DFT results

At the ωB97X-D3(BJ) level, gaseous GeOCl2⁻ (doublet, anion of: dichlorooxogermanium) shows a mode 1 harmonic frequency (6 modes sorted low to high) of 128 cm-1, a mode 2 harmonic frequency (6 modes sorted low to high) of 185 cm-1, a mode 3 harmonic frequency (6 modes sorted low to high) of 198 cm-1, a mode 4 harmonic frequency (6 modes sorted low to high) of 319 cm-1, a mode 5 harmonic frequency (6 modes sorted low to high) of 327 cm-1 and a mode 6 harmonic frequency (6 modes sorted low to high) of 863 cm-1.
According to rev-vdW-DF2, a pair of identically oriented InSe monolayers undergoing interlayer slip from AbbA BccB to AbbA CaaC stacking (under a vertical pressure of 4 GPa, sites lettered from the bottom, anions in capitals) (remark: not checked against measurements; sensitive to the choice of valence shells) has an EDW (shear wall, FK model) of 1.129 eV/nm, a tensile DW energy (FK model) of 1.865 eV/nm and a tensile DW width (FK model) of 3.03 nm.
According to DFT-HSE06, oxygen vacancy near the a-HfO2/a-In3GaZn2O8 interface (2.0 Å into the amorphous In3GaZn2O8 from interface 2, total charge +1, reaction: H in the O vacancy → the vacancy + H on a nearby anion) (remark: one path at one site in one model; may include a change elsewhere in the stack; not checked against measurements) has a forward activation energy of 1.43 eV, a back-reaction barrier, Eb,rev of 1.15 eV and a reaction energy (negative = exothermic) of 0.28 eV.
According to scalar-relativistic r²SCAN, an isolated neutral S–Xe atom pair (lowest electronic state found, classical scattering by the repulsive part of the potential, by centre-of-mass energy) (remark: not checked against measurements) has a σMT(E = 100 eV) of 4.74 Å², a σMT(E = 300 eV) of 2.80 Å², a σMT(E = 1000 eV) of 1.38 Å² and a σMT(E = 3000 eV) of 0.655 Å².
At the HSE06 on r²SCAN geometries level, an O atom (bonded to 1 In, 1 Ga and 2 Zn at 1.95 to 2.10 Å) in amorphous In-Ga-Zn-O (In:Ga:Zn = 1:2:1) (defect-free, quenched sample 2) (remark: such values missed their lab check; a learned potential made the glass) shows a ¹⁷O quadrupole coupling C_Q (eQV_zz/h) of 4.09 MHz.
At the PBEsol ΔSCF on r²SCAN+rVV10 geometries level, a surface O atom (bonded to Al, and to B of the adsorbate; 0.3 Å above the adsorbate-free surface's top heavy atom) beside the adsorbed product of the step O-H* + BCl3 → O-BCl2* + HCl on hydroxylated (0001) surface of α-Al2O3 with a bridging OH density of 15.3 nm⁻² (coverage 0.73 per nm²) (remark: its lab check passed, but had no case like this; the product may have lower forms) shows an O 1s binding energy (referenced to the vacuum level of the adsorbate-free surface, calibrated to one measured line) of 536.24 eV and an O 1s binding energy shift relative to the substrate peak of 1.90 eV.
At the ωB97M-V//PBE0-D3(BJ) level, the gas-phase reaction GeMe3(NMe2) → GeHMe3 + MeN=CH2 (remark: not checked against measurements) shows a ΔH^‡(298 K), single step of 336.6 kJ mol⁻¹, a Δ‡G (one step, 298 K, 1 bar) of 336 kJ mol⁻¹, a Δ‡G (one step, 500 K, 1 bar) of 336 kJ mol⁻¹ and a Δ‡G (one step, 700 K, 1 bar) of 336 kJ mol⁻¹.
According to r²SCAN-D4//ωB97X-D3(BJ), the gas-phase dissociative ionization e⁻ + IrOBr3 → IrBr3⁺ + O + 2 e⁻ (remark: not checked against measurements; a ground state's spin is unsure) has a 0 K thermochemical threshold energy of 13.12 eV.